tetragonal Sc10Ge4N3 [#139], neutral N vacancy (V_N) (site 2 of 2), 34-atom cell
functional: r²SCAN
density of states N(E) averaged over approximately E_F ± 0.4 eV: 0.663 states/eV per atom

hexagonal LuFe4B [#191], P dopant on a B site (P_B), 1 in 6
functional: BEEF-vdW
remark: doubtful: it includes the strain energy of another functional's geometry
substitution energy: -0.39 eV

rhombohedral Sr3Ni3Ga4 [#160], (11-20) surface, 10.3 Å film
functional: r²SCAN
⟨d_NN⟩: 2.569 Å
vertical distance between the film's topmost and bottommost nuclei: 9.388 Å
shortest interatomic distance: 2.293 Å

tetragonal Mg2Y3Sc [#123], neutral Y vacancy (V_Y) (next to 8 Mg and 6 Y), 54-atom cell
functional: LDA
density of states N(E) averaged over approximately E_F ± 0.4 eV: 1.406 states/eV per atom

rock-salt ScS [Fm-3m], Re substituting for Sc, 1 in 16
functional: optB88-vdW
density of states N(E) averaged over approximately E_F ± 0.4 eV: 0.523 states/eV per atom

monoclinic Gd6AsO8 [#8], close pair
functional: PET-OMat-S (machine-learned potential)
remark: doubtful: the cells may differ in a second way, such as a distortion that only some of them made, so their differences needn't come from the stated change
pair interaction energy (negative = attractive): -6.136 eV

tetragonal SrRhSn [#129], neutral Sn vacancy (V_Sn), 24-atom cell
functional: TASK
density of states N(E) averaged over approximately E_F ± 0.4 eV: 0.652 states/eV per atom

trigonal La10Ge3As3 [#157]
functional: HSE
density of states N(E) averaged over approximately E_F ± 0.4 eV: 0.747 states/eV per atom

GdPtSi, (110) surface slab, about 7 Å thick
functional: GGA-PBEsol
magnetic moment: 2.37 μB per atom

tetragonal TiV5Sn2 [#115], Hf dopant on a Ti site (Hf_Ti), 1 in 4
functional: GGA-PBEsol
substitution energy: 0.53 eV

TaNb2Mo2Si10 [Fmmm], neutral Nb-on-Mo antisite, 45-atom cell
functional: r2SCAN+rVV10
density of states N(E) averaged over approximately E_F ± 0.4 eV: 0.261 states/eV per atom

trigonal SrMg2As2 [#164], (11-20) surface, 4.4 Å film
functional: HSE
calculated band gap: 2.02 eV

trigonal Ni2Cu4Al9 [#164], neutral Al-on-Cu antisite (Al_Cu) (next to 8 Al and 3 Cu), 45-atom cell, from the pure elements
functional: MACE-MPA-0 (machine-learned potential)
energy of formation: 1.40 eV

Y2ZnIn [P4/mmm], (110) surface, 7.6 Å film
functional: r²SCAN
⟨d_NN⟩: 3.102 Å
vertical distance between the film's topmost and bottommost nuclei: 5.243 Å
shortest interatomic distance: 3.020 Å

orthorhombic Sc3HfZr2Ru3Ir3 [#44]
functional: LDA
calculated band gap: 0.00 eV

SrYCuS3 [Cmcm], P substituting for S (5-fold site), 1 in 18
functional: rev-vdW-DF2
calculated largest gap near E_F: 1.085 eV
calculated gap between the highest occupied and lowest unoccupied levels: 0.000 eV